First-principles data

| Formula | Space group | Case | Theory | Remark | Cl 2p core-level shift with respect to Cl_C in the +3 charge state [eV] |
|---|---|---|---|---|---|
| 4H-SiC | P63mc | Cl on C's site next to Mg on Si's site, 4H polytype, charge +1, on the C site with 4 Si at 1.89 Å and the Si site with 4 C at 1.89 to 1.90 Å, atom: Cl with 3 Si at 2.24 to 2.31 Å and 1 Mg at 2.33 Å, part of the defect | HSE06 ΔSCF on r²SCAN geometries | such values missed their lab check, which had only other elements | -0.91 |